Calculated properties

amorphous In-Ga oxide (In:Ga = 3:1), O atom (bonded to 4 In; 2.83 Å from the defect) at an O vacancy (charge 0; the missing O was bonded to 2 In and 2 Ga; nearest metals Ga at 1.5 Å, Ga at 1.7 Å, In at 2.5 Å, In at 2.7 Å and In at 3.6 Å) by DFT (r2SCAN) (remark: such values missed their lab check; a learned potential made the glass) -> quadrupole coupling C_Q of ¹⁷O 1.56 MHz, field-gradient asymmetry η 0.21
amorphous In-Ga-Zn-O (In:Ga:Zn = 1:4:1), O atom (bonded to 2 Ga and 1 Zn; 3.05 Å from the defect) at an O vacancy (charge +2; the missing O was bonded to 2 Ga and 1 Zn; nearest metals Ga at 2.1 Å, Ga at 2.4 Å, Ga at 2.8 Å, Ga at 3.0 Å and Zn at 3.2 Å) by DFT (r2SCAN) (remark: such values missed their lab check; a learned potential made the glass) -> quadrupole coupling C_Q of ¹⁷O 5.84 MHz, field-gradient asymmetry η 0.71
amorphous Ga-Zn mixed oxide with a molar Ga-to-Zn ratio of 5:1, O atom (bonded to 3 Ga and 1 Zn; to 2 Ga and 1 Zn without the defect; 2.54 Å from the defect) at an O vacancy with one H 2.0 Å away (charge -1; as H on metal; the missing O was bonded to 3 Ga; the metals nearest to the vacant site are Ga at 1.2 Å, Ga at 1.5 Å, Ga at 2.9 Å, Ga at 3.3 Å and Ga at 3.5 Å) by HSE06 on r2SCAN geometries (remark: such values missed their lab check; a learned potential made the glass; metals trap two of the electrons; includes a lasting rearrangement of the glass) -> quadrupole coupling C_Q of ¹⁷O 2.64 MHz
amorphous In-Ga mixed oxide with a molar In-to-Ga ratio of 1:1, O atom (bonded to 3 In and 1 Ga; 2.78 Å from the defect) at an O vacancy holding two H (charge 0; as two H on metals; the missing O was bonded to 2 In and 1 Ga; nearest metals Ga at 1.7 Å, In at 2.2 Å, In at 2.2 Å, In at 3.6 Å and Ga at 3.7 Å) by DFT (r2SCAN) (remark: such values missed their lab check; a learned potential made the glass) -> quadrupole coupling C_Q of ¹⁷O -2.58 MHz, field-gradient asymmetry η 0.77